First-principles data

La,Gd-codoped polar orthorhombic (Pca2_1) HfO₂ with La on 6.25% and Gd on 6.25% of the cation sites and compensating vacancies on 3.12% of the O sites, no applied stress, one quasirandom Hf₂₈La₂Gd₂O₆₂ supercell, single-domain homogeneous reversal, Pbcm-mediated, O crossing from one side of the cation planes to the other by r2SCAN+rVV10 (remark: not checked against measurements) → switching barrier 162.7 meV per formula unit, energy of the reversed state relative to the start, with the dopants left in place -0.7 meV per formula unit, spontaneous polarization (half the charge switched along c) 71.2 μC/cm²
gas-phase dissociative ionization e⁻ + Nb(O)Me3 → Nb(O)Me2 + CH3⁺ + 2 e⁻ by PBE0-D3(BJ)//ωB97X-D3(BJ) (remark: not checked against measurements) → thermochemical threshold energy at 0 K 13.03 eV